First-principles data

1. sodium aluminum telluride NaAlTe<sub>2</sub> [I-42d, tetragonal]: r2SCAN+rVV10 heat of formation -0.80 eV/atom
2. gallium titanium nitride Ga<sub>2</sub>Ti<sub>4</sub>N<sub>3</sub> [R-3m, rhombohedral]: r2SCAN meta-GGA heat of formation -1.43 eV/atom
3. Rb<sub>2</sub>Ba<sub>4</sub>Sr<sub>2</sub>Ti<sub>7</sub>O<sub>20</sub>Cl<sub>2</sub> [Fmm2, orthorhombic]: HSE06 hybrid DFT computed direct band gap 4.16 eV
4. zirconium gallium carbide Zr<sub>9</sub>Ga<sub>2</sub>C<sub>6</sub> [C2/m, monoclinic]: r2SCAN meta-GGA magnetic moment per atom 0.00 μB/atom
5. Ba2In5B4N4 [P-6m2]: DFT (PBEsol) density 5.49 g/cc, electronic density of states at the Fermi level N(E<sub>F</sub>) 0.43 per eV per atom
6. SiC [P4<sub>2</sub>/mnm, tetragonal]: r2SCAN meta-GGA shear modulus G 160 GPa, tensile modulus 383 GPa; vs measured: SiC (4-layer polytype, P63mc): Young's modulus 440 GPa (ceramic, mixed 4H/6H, powder with 0.22 wt% O, 3.19 g/cm3); SiC (phase not stated): shear modulus 190 GPa (typical value)
7. sillenite Bi<sub>12</sub>GeO<sub>20</sub>, (211) surface: r2SCAN+rVV10 surface energy per unit area 0.79 J/m^2
8. Ta-Ir-Al compound Ta<sub>2</sub>IrAl<sub>3</sub> [Pm, monoclinic]: r2SCAN meta-GGA magnetic moment per atom 0.00 μB/atom
9. potassium nickel sulfide K<sub>2</sub>NiS<sub>2</sub> [Immm, orthorhombic]: r2SCAN meta-GGA magnetic moment per atom 0.00 μB/atom
10. strontium palladium arsenide SrPd<sub>2</sub>As<sub>2</sub> [P4/mmm, tetragonal]: r2SCAN meta-GGA atomic volume 20.2 Å^3/atom
11. potassium rhenium oxide K<sub>2</sub>ReO<sub>3</sub> [Immm, orthorhombic], (001) surface: r2SCAN+rVV10 ionisation energy 2.04 eV
12. NaBaLaSiO5 [Ima2, No. 46]: r2SCAN meta-GGA shear modulus G 44 GPa, tensile modulus 112 GPa
13. Li2HgGaAlS5 [C2]: r2SCAN meta-GGA formation energy ΔE<sub>cp</sub> relative to the most competing phases 26 meV/atom
14. MgBe<sub>10</sub>C<sub>4</sub>N<sub>2</sub> [R-3m, rhombohedral]: r2SCANh computed direct band gap 4.65 eV, density 2.68 g/cc, formation energy ΔE<sub>cp</sub> relative to the most competing phases 10 meV/atom
15. scandium platinum silicide Sc<sub>4</sub>Pt<sub>7</sub>Si<sub>2</sub> [Pbam, orthorhombic]: r2SCAN meta-GGA density 12.61 g/cc, formation energy ΔE<sub>cp</sub> relative to the most competing phases -11 meV/atom, cohesive energy 6.28 eV/atom, electronic density of states at the Fermi level N(E<sub>F</sub>) 0.38 per eV per atom
16. barium strontium indium selenide BaSr<sub>8</sub>In<sub>12</sub>Se<sub>15</sub> [P31m, trigonal]: r2SCAN+rVV10 computed E<sub>g</sub> 0.98 eV
17. K2SiO3 [Cmcm]: a learned potential, on slabs that it relaxed and DFT didn't mean surface energy γ of the equilibrium morphology (slabs relaxed by ML force field, not by DFT) 0.55 J/m^2, area fraction of the dominant facet family in the Wulff shape (MLIP-relaxed slabs, no DFT relaxation) 43 %, flatness of the Wulff construction from slabs optimized with a machine-learned interatomic potential and not with DFT 1.85, elongation of the equilibrium crystal shape from slabs relaxed with a machine-learned potential rather than DFT 1.4, sphericity Ψ of the Wulff construction from slabs optimized with a machine-learned interatomic potential and not with DFT 0.83
18. cobalt tantalum sulfide CoTa<sub>3</sub>S<sub>6</sub> [P6<sub>3</sub>22, hexagonal]: r2SCAN meta-GGA compression modulus 91 GPa
19. CsRbSiTe3 [C2/m]: r2SCAN+rVV10 atomic volume 41.9 Å^3/atom
20. strontium zirconium nitride SrZrN<sub>2</sub> [R-3m, rhombohedral]: r2SCANh magnetic moment per atom 0.00 μB/atom
21. erbium chloride ErCl<sub>2</sub> [F-43m, cubic], (211) surface: r2SCAN+D4 surface energy per unit area 0.48 J/m^2
22. SrBiO<sub>2</sub>Cl [I4mm, tetragonal]: r2SCAN+rVV10 (remark: with spin-orbit coupling) formation energy ΔE<sub>cp</sub> relative to the most competing phases 41 meV/atom
23. La-Co-Ru compound La<sub>2</sub>CoRu [Amm2, orthorhombic]: r2SCAN meta-GGA compression modulus 43 GPa
24. MgGeP<sub>2</sub> [P4<sub>1</sub>2<sub>1</sub>2, tetragonal]: HSE06 hybrid DFT computed E<sub>g</sub> 1.84 eV; vs measured: MgGeP2 (sphalerite, F-43m): band gap 2.0 eV
25. In<sub>19</sub>P<sub>15</sub>Te<sub>6</sub> [P31m, trigonal]: r2SCAN+rVV10 computed E<sub>g</sub> 0.00 eV
26. CoNi<sub>2</sub>OsIr<sub>2</sub>Pt<sub>4</sub> [P4/mmm, tetragonal]: r2SCAN meta-GGA (remark: the magnetic order is undecided) energy by which FM order is favored over the best competing order -1 meV per magnetic atom
27. Ba<sub>3</sub>SiO<sub>5</sub> [I4/mcm, tetragonal], (100) surface: r2SCAN meta-GGA (remark: on (100), with the saddle 0.04 eV below the gas) dissociative adsorption barrier of gas-phase H<sub>2</sub> (r2SCAN) 0 eV
28. Ga4Al5Sb9 [P3m1]: r2SCAN+rVV10 magnetic moment per atom 0.00 μB/atom
29. titanium cobalt nickel antimonide Ti<sub>2</sub>CoNiSb<sub>2</sub> [P-4m2, tetragonal], (001) surface, no spin: r2SCAN meta-GGA WF 3.95 eV
30. titanium silicide TiSi [Pnma, orthorhombic]: r2SCAN meta-GGA compression modulus 154 GPa
31. scandium cobalt carbide Sc<sub>3</sub>Co<sub>2</sub>C<sub>3</sub> [I4/mmm, tetragonal], (110) surface, slab: large: r2SCAN meta-GGA ΔE_H<sub>2</sub>O* (r2SCAN) -0.99 eV, ΔE_NH<sub>3</sub>* (r2SCAN) -1.00 eV, ΔE<sub>ad</sub>(H<sub>2</sub>O) − ΔE<sub>ad</sub>(NH<sub>3</sub>) from DFT with r²SCAN 0.010 eV
32. Na<sub>2</sub>La<sub>14</sub>Ge<sub>7</sub>Te<sub>8</sub> [C2/m, monoclinic]: r2SCAN meta-GGA density 5.54 g/cc, formation energy ΔE<sub>cp</sub> relative to the most competing phases 118 meV/atom, cohesive energy 4.65 eV/atom, electronic density of states at the Fermi level N(E<sub>F</sub>) 0.18 per eV per atom